Calculated properties

Crystal, Symmetry, Theory, "Mean ε2 over 800–2500 nm (interband only, no Drude term)"
Ca3Cu2Ge4, No. 12, r²SCAN, 15